{"compound": "N₂/CoSi(100) with mixed Co/Si termination", "method": "detailed balance with unit sticking on RPBE//rev-vdW-DF2", "remark": "the same calculation in rev-vdW-DF2 missed its lab check on binding energies", "log10 k_des(200 °C) in s⁻¹": 9.7, "log10 k_des(300 °C) in s⁻¹": 10.7, "log10 k_des(400 °C) in s⁻¹": 11.3}
{"compound": "neutral He atom interacting with a neutral Ti atom in vacuum", "system": "lowest electronic state found, spin-unrestricted", "method": "scalar-relativistic Hartree-Fock", "remark": "unlike r2SCAN's", "difference between the numbers of majority- and minority-spin electrons at 0.125 Å": 6, "difference between the numbers of majority- and minority-spin electrons at 0.25 Å": 2, "difference between the numbers of majority- and minority-spin electrons at 0.3 Å": 2, "difference between the numbers of majority- and minority-spin electrons at 0.35 Å": 2, "difference between the numbers of majority- and minority-spin electrons at 1.1 Å": 2, "difference between the numbers of majority- and minority-spin electrons at 1.2 Å": 2}